Simulation summary

compound, space group, case, theory, result, experimental value
GeSiCSn, "R3m, #160", -, DFT (PBE), a 3.769 Å; cell parameter along the c axis 18.55 Å, -
NbWS2Se2, "P-6m2, #187", "Ta at the Nb position, 1/4 substitution", PBE+D3(BJ), a 3.277 Å; cell parameter along the c axis 12.41 Å; mean distance between the dopant and its 6 nearest neighbours 2.565 Å; change in average atomic volume 0.119 %, -
CdMgS2, P3m1, -, DFT (PBE), a 4.123 Å; cell parameter along the c axis 6.674 Å, -
Hf3Ta3BC5, "P1, #1", "O at the C position (site 1 of 5), 1/15 substitution", DFT (PBEsol), a 3.209 Å; unit-cell parameter b 6.431 Å; cell parameter along the c axis 7.175 Å; mean distance between the dopant and its 6 nearest neighbours 2.335 Å; change in average atomic volume 0.093 %, -
Mg2SSe, "I-4m2, #119", "P at the S position, 1/8 substitution", DFT (PBE), a 8.215 Å; cell parameter along the c axis 11.89 Å; mean distance between the dopant and its 4 nearest neighbours 2.555 Å; change in average atomic volume 0.631 %, -
cubic Laves phase Be2Cu, -, "Pd at the Cu position, Pd doping level: 12.5%", DFT (PBE), a 6.052 Å; mean distance between the dopant and its 16 nearest neighbours 2.549 Å; change in average atomic volume 1.507 %, -
MnBi, "P6_3/mmc, #194", -, DFT-LDA, a 4.157 Å; cell parameter along the c axis 5.544 Å; density 10.56 g/cc; nearest-neighbor distance averaged over all atoms 2.772 Å; shortest interatomic distance 2.772 Å, "a = 4.28, c = 6.11 Å (NiAs type); MnBi (NiAs type, P63/mmc): density 9040 kg/m³"
Cu2SnBi, "P-6m2, #187", "Cd at the Sn position, 1/8 substitution", DFT (PBE), a 4.311 Å; cell parameter along the c axis 5.154 Å; mean distance between the dopant and its 6 nearest neighbours 2.821 Å; change in average atomic volume -0.392 %, -
WPtNi, "Imm2, #44", -, DFT (PBEsol), a 2.715 Å; unit-cell parameter b 3.759 Å; cell parameter along the c axis 7.992 Å; density 17.82 g/cc; nearest-neighbor distance averaged over all atoms 2.625 Å; shortest interatomic distance 2.617 Å, -
NbMoN2, "P-6m2, #187", -, DFT (PBEsol), a 2.892 Å; cell parameter along the c axis 5.671 Å; density 8.768 g/cc; nearest-neighbor distance averaged over all atoms 2.182 Å; shortest interatomic distance 2.173 Å, -
Sc3AlN4, "R-3m, #166", "Cd at the Sc position (site 1 of 2), Cd doping level: 8.33%", DFT (PBE), a 3.139 Å; cell parameter along the c axis 30.65 Å; mean distance between the dopant and its 6 nearest neighbours 2.355 Å; change in average atomic volume 1.223 %, -
HfNbCN, "P-6m2, #187", "B at the C position, 1/8 substitution", DFT (PBEsol), a 3.111 Å; cell parameter along the c axis 10.77 Å; mean distance between the dopant and its 6 nearest neighbours 2.252 Å; change in average atomic volume 0.667 %, -